Calculated properties

TaW4 in I4/m; GGA-PBEsol (remark: without LO-TO splitting); highest-frequency Γ mode without LO–TO splitting: 215 cm^-1
GeCu2O4 in C2/c; HSE (remark: without LO-TO splitting); highest-frequency Γ mode without LO–TO splitting: 814 cm^-1
CaAlGa3O7 in P1, -1% uniaxial deformation along [010]; CHGNet 0.3.0 (machine-learned potential) (remark: without LO-TO splitting); highest-frequency Γ mode without LO–TO splitting: 795 cm^-1
NiO2 in P63mc, +0.75% (0001) biaxial strain; HSE06+D3 (remark: without LO-TO splitting); highest-frequency Γ mode without LO–TO splitting: 710 cm^-1
Cu3AlGa2O6 in C2/m; MACE-MPA-0 (machine-learned potential) (remark: without LO-TO splitting); highest-frequency Γ mode without LO–TO splitting: 652 cm^-1
Ba2PdPtH8 in C2/m; GGA-PBEsol (remark: without LO-TO splitting); highest-frequency Γ mode without LO–TO splitting: 2076 cm^-1
ordered In0.75Al0.25P0.75Sb0.25 in R3m; r²SCAN (remark: without LO-TO splitting); highest-frequency Γ mode without LO–TO splitting: 350 cm^-1
AgCuAl2Se4 in I-4, at 4 GPa; PET-OMAD-S+D3(BJ) (machine-learned potential) (remark: without LO-TO splitting); highest-frequency Γ mode without LO–TO splitting: 399 cm^-1
Nb8Tl in Fmmm; r²SCAN (remark: without LO-TO splitting); highest-frequency Γ mode without LO–TO splitting: 225 cm^-1
ordered CdS0.2Se0.2Te0.6 in R3m; GGA-PBEsol (remark: without LO-TO splitting); highest-frequency Γ mode without LO–TO splitting: 268 cm^-1
Tl2HgSiSe4 in I-42m, +3.6% [110]/[001] shear strain; HSE (remark: without LO-TO splitting); highest-frequency Γ mode without LO–TO splitting: 409 cm^-1
Ba2AgSi in R3m; PET-OMAD-S (machine-learned potential) (remark: without LO-TO splitting); highest-frequency Γ mode without LO–TO splitting: 238 cm^-1
Rb2SrSnS4 in I-42m; PBEsol+D3 (remark: without LO-TO splitting); highest-frequency Γ mode without LO–TO splitting: 325 cm^-1
TaCuAl2 in P4/mmm; GGA-PBEsol (remark: without LO-TO splitting); highest-frequency Γ mode without LO–TO splitting: 373 cm^-1
Ca2In3GaTe8 in Pm, +1.2% biaxial strain in the (010) plane; PET-OMat-S (machine-learned potential) (remark: without LO-TO splitting); highest-frequency Γ mode without LO–TO splitting: 201 cm^-1
MgPb2Fe2S5 in R3m; GGA-PBEsol (remark: without LO-TO splitting); highest-frequency Γ mode without LO–TO splitting: 295 cm^-1
V4MgC2Sb in P-6m2; GGA-PBEsol (remark: without LO-TO splitting); highest-frequency Γ mode without LO–TO splitting: 696 cm^-1
VTa2NbC4 in P4/mmm; SevenNet-l3i5 (machine-learned potential) (remark: without LO-TO splitting); highest-frequency Γ mode without LO–TO splitting: 780 cm^-1
CsZnAs in P-6m2; PET-OMat-S+D3(BJ) (machine-learned potential) (remark: without LO-TO splitting); highest-frequency Γ mode without LO–TO splitting: 228 cm^-1
TaWCN in P-6m2; SevenNet-0 (machine-learned potential) (remark: without LO-TO splitting); highest-frequency Γ mode without LO–TO splitting: 604 cm^-1
RuAl2 in Fddd; r²SCAN (remark: without LO-TO splitting); highest-frequency Γ mode without LO–TO splitting: 477 cm^-1
RbLaSeTe in R3m; PET-OMAD-S (machine-learned potential) (remark: without LO-TO splitting); highest-frequency Γ mode without LO–TO splitting: 139 cm^-1
MnSeF in P3m1; r²SCAN+rVV10 (remark: without LO-TO splitting); highest-frequency Γ mode without LO–TO splitting: 313 cm^-1
CaAg2AlS4 in I-42m; GGA-PBEsol (remark: without LO-TO splitting); highest-frequency Γ mode without LO–TO splitting: 433 cm^-1
GaIn2BAs4 in P3m1; GGA-PBEsol (remark: without LO-TO splitting); highest-frequency Γ mode without LO–TO splitting: 579 cm^-1
Ba3La4O9 in R32; r²SCAN+D3(BJ) (remark: without LO-TO splitting); highest-frequency Γ mode without LO–TO splitting: 600 cm^-1
TiPd2Sb in P4/mmm; HISS (remark: without LO-TO splitting); highest-frequency Γ mode without LO–TO splitting: 250 cm^-1
RuNiCuAl3 in P4mm; r²SCAN (remark: without LO-TO splitting); highest-frequency Γ mode without LO–TO splitting: 370 cm^-1
ordered Si1.5Ge0.5C3 in Cm, -0.75% (100) biaxial strain; GGA-PBEsol (remark: without LO-TO splitting); highest-frequency Γ mode without LO–TO splitting: 957 cm^-1
zinc-blende BeS in F-43m, -3% biaxial strain in the (001) plane; GGA-PBEsol (remark: without LO-TO splitting); highest-frequency Γ mode without LO–TO splitting: 608 cm^-1
Ag2PbBr4 in C2/m, +1.5% equibiaxial strain in (010), other strain components zero; HSE (remark: without LO-TO splitting); highest-frequency Γ mode without LO–TO splitting: 150 cm^-1
Cs3NaTe in Pm-3m; SOGGA (remark: without LO-TO splitting); highest-frequency Γ mode without LO–TO splitting: 89 cm^-1